cubic CdTe, P incorporated on the Te sublattice (P_Te), minimum-energy configuration at every charge state by DD-r2SCAN (remark: not checked against measurements) -> relaxation volume of the defect with charge -1, electron chemical potential at the VBM -23.2 Å^3, relaxation volume in charge state -1 with the Fermi level at the conduction band minimum -36.7 Å^3, biaxial strain coefficient of the formation energy ((001) plane, tensile strain positive) in charge state -1, Fermi energy at the valence-band maximum 40 meV/%, strain sensitivity of the charged-state formation energy at the VBM, q = -1, uniaxial tensile stress along [110], signed per unit tensile strain 20 meV/%
zinc-blende AsGa, Ru incorporated on the Ga sublattice (Ru_Ga), minimum-energy configuration at every charge state by DD-r2SCAN (remark: the spin is unsure) -> relaxation volume of the defect with charge -1, electron chemical potential at the VBM -1.2 Å^3, relaxation volume in charge state -1 with the Fermi level at the conduction band minimum -19.4 Å^3, biaxial strain coefficient of the formation energy ((001) plane, tensile strain positive) in charge state -1, Fermi energy at the valence-band maximum 6 meV/%, rate of change of the formation energy with uniaxial-stress tensile strain along [110], q = -1, Fermi energy at the valence band edge, lowest value over orientations -19 meV/%, upper limit over orientations of the formation energy vs. tensile strain slope, uniaxial stress along [110], charge -1, Fermi energy at the valence band edge 26 meV/%
sapphire (Al₂O₃), Ga-Hf pair (Ga_Al–Hf_Al), minimum-energy configuration at every charge state by HSE (remark: not checked against measurements) -> relaxation volume of the defect with charge +1, electron chemical potential at the VBM 13.3 Å^3, relaxation volume in charge state +1 with the Fermi level at the conduction band minimum 21.5 Å^3, biaxial strain coefficient of the formation energy ((001) plane, tensile strain positive) in charge state +1, Fermi energy at the valence-band maximum -290 meV/%, strain sensitivity of the charged-state formation energy at the VBM, q = +1, uniaxial tensile stress along [100], signed per unit tensile strain -102 meV/%
rock-salt MgO, B-Na pair (B_Mg–Na_Mg), minimum-energy configuration at every charge state by DD-r2SCAN (remark: not checked against measurements) -> relaxation volume of the defect with charge -1, electron chemical potential at the VBM 6.4 Å^3, relaxation volume in charge state -1 with the Fermi level at the conduction band minimum -4.0 Å^3
o-HfO₂ in No. 29, La-vacancy pair (La_Hf–V_O), minimum-energy configuration at every charge state by DD-r2SCAN (remark: not checked against measurements) -> relaxation volume of the defect with charge 0 8.7 Å^3
diamond cubic Si in No. 227, Se-Se pair (Se_Si–Se_Si), minimum-energy configuration at every charge state by DD-r2SCAN -> relaxation volume of the defect with charge 0 8.9 Å^3, slope of the defect formation energy versus biaxial strain in the (001) plane (tensile positive) for charge state 0 -69 meV/%, strain derivative of the defect formation energy for uniaxial stress along [110] (tensile strain positive), charge state 0, minimum over defect orientations -48 meV/%, dE_f/dε for uniaxial stress ∥ [110] (ε > 0 in tension, q = 0, max. over orientations) -17 meV/%
wurtzite AlN in No. 186, C-C pair (C_N–C_N), minimum-energy configuration at every charge state by HSE (remark: the spin is unsure; not checked against measurements) -> relaxation volume of the defect with charge +2, electron chemical potential at the VBM 11.6 Å^3, relaxation volume in charge state +2 with the Fermi level at the conduction band minimum 25.6 Å^3, biaxial strain coefficient of the formation energy ((001) plane, tensile strain positive) in charge state +2, Fermi energy at the valence-band maximum -62 meV/%, rate of change of the formation energy with uniaxial-stress tensile strain along [100], q = +2, Fermi energy at the valence band edge, lowest value over orientations -38 meV/%, upper limit over orientations of the formation energy vs. tensile strain slope, uniaxial stress along [100], charge +2, Fermi energy at the valence band edge 9 meV/%
4H-CSi, Be-P pair (Be_Si–P_Si), minimum-energy configuration at every charge state by DD-r2SCAN (remark: not checked against measurements) -> relaxation volume of the defect with charge 0 -2.7 Å^3, slope of the defect formation energy versus biaxial strain in the (001) plane (tensile positive) for charge state 0 86 meV/%, strain derivative of the defect formation energy for uniaxial stress along [100] (tensile strain positive), charge state 0, minimum over defect orientations 21 meV/%, dE_f/dε for uniaxial stress ∥ [100] (ε > 0 in tension, q = 0, max. over orientations) 42 meV/%
CuAu-I ordered InGaAs2 in P-4m2, Si on In's site next to a vacancy of In, an ordered alloy, in its lowest form at each charge by DD-r2SCAN (remark: the spin is unsure; not checked against measurements) -> relaxation volume of the defect with charge 0 -35.8 Å^3, slope of the defect formation energy versus biaxial strain in the (001) plane (tensile positive) for charge state 0 179 meV/%, min. dE_f/dε over orientations (uniaxial stress ∥ [100], tetragonal cell, tensile ε > 0, q = 0) 52 meV/%, maximum strain derivative of the defect formation energy over orientations, uniaxial tension along [100] of the tetragonal cell, charge state 0 123 meV/%
Al₃Nb in No. 139, N-vacancy pair (Nᵢ–V_Al), Al vacancy on the 4d site, D0_22 structure by r²SCAN -> defect relaxation volume (256-site supercell) 3.8 Å^3, distance from the point-defect atom to the closest aluminum atom 1.91 angstrom, distance from the N defect atom to the center of the vacant site 2.27 angstrom, QTAIM charge of the N defect atom -2.35 e
cubic Y2O3 in Ia-3, Ge on Y's site next to Si on Y's site, in its lowest form at each charge by HSE (remark: not checked against measurements) -> relaxation volume of the defect with charge 0 -8.0 Å^3, minimum dE_f/dε over defect orientations for biaxial tensile strain in the (001) plane, charge state 0 32 meV/%, maximum dE_f/dε over defect orientations for biaxial tensile strain in the (001) plane, charge state 0 104 meV/%, strain derivative of the defect formation energy for uniaxial stress along [110] (tensile strain positive), charge state 0, minimum over defect orientations 2 meV/%, dE_f/dε for uniaxial stress ∥ [110] (ε > 0 in tension, q = 0, max. over orientations) 66 meV/%
hexagonal La₂O₃ in No. 164, Hf-vacancy pair (Hf_La–V_O), minimum-energy configuration at every charge state by DD-r2SCAN (remark: not checked against measurements) -> relaxation volume of the defect with charge +3, electron chemical potential at the VBM -4.0 Å^3, relaxation volume in charge state +3 with the Fermi level at the conduction band minimum -2.5 Å^3, biaxial strain coefficient of the formation energy ((001) plane, tensile strain positive) in charge state +3, Fermi energy at the valence-band maximum 197 meV/%, rate of change of the formation energy with uniaxial-stress tensile strain along [100], q = +3, Fermi energy at the valence band edge, lowest value over orientations 37 meV/%, upper limit over orientations of the formation energy vs. tensile strain slope, uniaxial stress along [100], charge +3, Fermi energy at the valence band edge 39 meV/%
zinc-blende GaP in No. 216, Cd-S pair (Cd_Ga–S_P), minimum-energy configuration at every charge state by DD-r2SCAN (remark: not checked against measurements) -> relaxation volume of the defect with charge 0 9.3 Å^3, slope of the defect formation energy versus biaxial strain in the (001) plane (tensile positive) for charge state 0 -60 meV/%, strain derivative of the defect formation energy for uniaxial stress along [110] (tensile strain positive), charge state 0, minimum over defect orientations -33 meV/%, dE_f/dε for uniaxial stress ∥ [110] (ε > 0 in tension, q = 0, max. over orientations) -26 meV/%
CW in No. 187, He interstitial defect (Heᵢ), most stable position, He coordination: 3 W + 6 C by r²SCAN (remark: rough, from a coarse k-mesh) -> relaxation volume ΔV_rel 4.3 Å^3
wurtzite GaN in P63mc, Mn on Ga's site next to Zn on Ga's site, in its lowest form at each charge by HSE (remark: not checked against measurements) -> relaxation volume of the defect with charge -1, electron chemical potential at the VBM 3.3 Å^3, relaxation volume in charge state -1 with the Fermi level at the conduction band minimum -2.8 Å^3, biaxial strain coefficient of the formation energy ((001) plane, tensile strain positive) in charge state -1, Fermi energy at the valence-band maximum -73 meV/%, rate of change of the formation energy with uniaxial-stress tensile strain along [100], q = -1, Fermi energy at the valence band edge, lowest value over orientations -41 meV/%, upper limit over orientations of the formation energy vs. tensile strain slope, uniaxial stress along [100], charge -1, Fermi energy at the valence band edge -17 meV/%
alpha-quartz O₂Si in No. 154, Zr-vacancy pair (Zr_Si–V_Si), minimum-energy configuration at every charge state by DD-r2SCAN (remark: not checked against measurements) -> relaxation volume of the defect with charge 0 3.0 Å^3, slope of the defect formation energy versus biaxial strain in the (001) plane (tensile positive) for charge state 0 -59 meV/%, strain derivative of the defect formation energy for uniaxial stress along [100] (tensile strain positive), charge state 0, minimum over defect orientations -52 meV/%, dE_f/dε for uniaxial stress ∥ [100] (ε > 0 in tension, q = 0, max. over orientations) -12 meV/%
N₂OSi₂ in No. 36, Cl interstitial defect (Clᵢ), lowest-energy structure on the migration pathway by HSE (remark: not checked against measurements) -> relaxation volume of the defect with charge +1, electron chemical potential at the VBM 5.7 Å^3, relaxation volume in charge state +1 with the Fermi level at the conduction band minimum 15.0 Å^3
ordered Hf₀.₅Zr₀.₅O₂ in No. 7, Ga-H pair (Ga_Hf–Hᵢ), ordered alloy, ground-state structure in each charge state by HSE (remark: not checked against measurements) -> relaxation volume of the defect with charge -2, electron chemical potential at the VBM 3.2 Å^3, relaxation volume in charge state -2 with the Fermi level at the conduction band minimum -0.3 Å^3, biaxial strain coefficient of the formation energy ((001) plane, tensile strain positive) in charge state -2, Fermi energy at the valence-band maximum -48 meV/%, strain sensitivity of the charged-state formation energy at the VBM, q = -2, uniaxial tensile stress along [100], signed per unit tensile strain 29 meV/%
cassiterite (O₂Sn), Mo incorporated on the Sn sublattice (Mo_Sn), minimum-energy configuration at every charge state by r²SCAN (remark: not checked against measurements) -> relaxation volume of the defect with charge +1, electron chemical potential at the VBM -4.1 Å^3, relaxation volume in charge state +1 with the Fermi level at the conduction band minimum 4.5 Å^3
NiSi₂ in No. 225, N-vacancy pair (Nᵢ–V_Si), in a hole beside the vacant site by r²SCAN (remark: the real crystal may never be dilute in its defects) -> defect relaxation volume (192-site supercell) 2.4 Å^3, distance from the point-defect atom to the closest silicon atom 1.74 angstrom, distance from the N defect atom to the center of the vacant site 2.28 angstrom, QTAIM charge of the N defect atom -2.26 e
m-O₂Zr, Al-Ga pair (Al_Zr–Ga_Zr), minimum-energy configuration at every charge state by DD-r2SCAN (remark: not checked against measurements) -> relaxation volume of the defect with charge -2, electron chemical potential at the VBM -2.0 Å^3, relaxation volume in charge state -2 with the Fermi level at the conduction band minimum -2.6 Å^3, biaxial strain coefficient of the formation energy ((001) plane, tensile strain positive) in charge state -2, Fermi energy at the valence-band maximum 220 meV/%, strain sensitivity of the charged-state formation energy at the VBM, q = -2, uniaxial tensile stress along [100], signed per unit tensile strain -48 meV/%
diamond-cubic Ge in Fd-3m, Ga on Ge's site next to P on Ge's site, in its lowest form at each charge by HSE -> relaxation volume of the defect with charge 0 -4.3 Å^3, slope of the defect formation energy versus biaxial strain in the (001) plane (tensile positive) for charge state 0 25 meV/%, strain coefficient of the formation energy for uniaxial stress along [110], tension positive, charge state q = 0 12 meV/%
bixbyite In₂O₃, Mg-Mo pair (Mg_In–Mo_In), minimum-energy configuration at every charge state by DD-r2SCAN (remark: not checked against measurements) -> relaxation volume of the defect with charge +2, electron chemical potential at the VBM -5.8 Å^3, relaxation volume in charge state +2 with the Fermi level at the conduction band minimum 5.5 Å^3, lower bound over defect orientations of the formation energy change per unit tensile biaxial strain in the (001) plane, charge +2, Fermi level at VBM 55 meV/%, largest (most positive) strain derivative of the formation energy among defect orientations, (001) biaxial tension, charge state +2, Fermi level at the valence band maximum 82 meV/%, rate of change of the formation energy with uniaxial-stress tensile strain along [110], q = +2, Fermi energy at the valence band edge, lowest value over orientations 19 meV/%, upper limit over orientations of the formation energy vs. tensile strain slope, uniaxial stress along [110], charge +2, Fermi energy at the valence band edge 31 meV/%
fluorite CaF₂, Y-F pair (Y_Ca–Fᵢ), minimum-energy configuration at every charge state by HSE (remark: not checked against measurements) -> relaxation volume of the defect with charge 0 3.6 Å^3, minimum dE_f/dε over defect orientations for biaxial tensile strain in the (001) plane, charge state 0 -31 meV/%, maximum dE_f/dε over defect orientations for biaxial tensile strain in the (001) plane, charge state 0 -27 meV/%, strain derivative of the defect formation energy for uniaxial stress along [110] (tensile strain positive), charge state 0, minimum over defect orientations -8 meV/%, dE_f/dε for uniaxial stress ∥ [110] (ε > 0 in tension, q = 0, max. over orientations) -7 meV/%
cuprite Cu₂O, Zn-vacancy pair (Zn_Cu–V_O), minimum-energy configuration at every charge state by HSE (remark: not checked against measurements) -> relaxation volume of the defect with charge +1, electron chemical potential at the VBM -15.9 Å^3, relaxation volume in charge state +1 with the Fermi level at the conduction band minimum -12.1 Å^3, biaxial strain coefficient of the formation energy ((001) plane, tensile strain positive) in charge state +1, Fermi energy at the valence-band maximum 34 meV/%, strain sensitivity of the charged-state formation energy at the VBM, q = +1, uniaxial tensile stress along [110], signed per unit tensile strain 11 meV/%
SiTi in No. 62, interstitial P diffusion, highest-energy transition state of 3D migration, P with 3 Si and 3 Ti neighbors, host Ti off-site by r²SCAN (remark: rough, from a coarse k-mesh) -> relaxation volume ΔV_rel 22.5 Å^3
Al₂Ti in No. 65, C-vacancy pair (Cᵢ–V_Al), vacancy on the 2d Al site, in a hole beside the vacant site, with the a axis shorter than b by r²SCAN (remark: probably only metastable against splitting into two defects) -> defect relaxation volume (216-site supercell) 3.9 Å^3, distance from the point-defect atom to the closest aluminum atom 1.95 angstrom, distance from the C defect atom to the center of the vacant site 2.02 angstrom, QTAIM charge of the C defect atom -2.87 e
rock-salt TiC in Fm-3m, P on Ti's site by RPBE (remark: not checked against measurements) -> relaxation volume ΔV_rel -2.9 Å^3, rate of change of formation energy with (001) in-plane biaxial tensile strain 64 meV/%, slope of defect formation energy vs. axial tensile strain, uniaxial stress in the [100] direction 26 meV/%
Au in No. 225, In–vacancy pair (In_Au–V_Au), lowest-energy structure on the migration pathway by GGA-PBEsol (remark: a rival form or path lies close; this method missed its lab check) -> relaxation volume ΔV_rel -4.0 Å^3
BN in F-43m, interstitial K, in the lowest form on its migration path by GGA-PBEsol (remark: a rival form or path lies close; not checked against measurements) -> relaxation volume of the defect with charge +1, electron chemical potential at the VBM 18.6 Å^3, relaxation volume in charge state +1 with the Fermi level at the conduction band minimum 19.1 Å^3
zinc-blende SZn in No. 216, vanadium incorporated on the Zn sublattice, minimum-energy configuration at every charge state by DD-r2SCAN (remark: not checked against measurements) -> relaxation volume of the defect with charge 0 5.7 Å^3, slope of the defect formation energy versus biaxial strain in the (001) plane (tensile positive) for charge state 0 -23 meV/%, strain derivative of the defect formation energy for uniaxial stress along [110] (tensile strain positive), charge state 0, minimum over defect orientations -20 meV/%, dE_f/dε for uniaxial stress ∥ [110] (ε > 0 in tension, q = 0, max. over orientations) -3 meV/%
wurtzite OZn, Pd incorporated on the Zn sublattice (Pd_Zn), minimum-energy configuration at every charge state by HSEsol (remark: not checked against measurements) -> relaxation volume of the defect with charge +1, electron chemical potential at the VBM 6.6 Å^3, relaxation volume in charge state +1 with the Fermi level at the conduction band minimum 8.9 Å^3, biaxial strain coefficient of the formation energy ((001) plane, tensile strain positive) in charge state +1, Fermi energy at the valence-band maximum -84 meV/%, strain sensitivity of the charged-state formation energy at the VBM, q = +1, uniaxial tensile stress along [100], signed per unit tensile strain -23 meV/%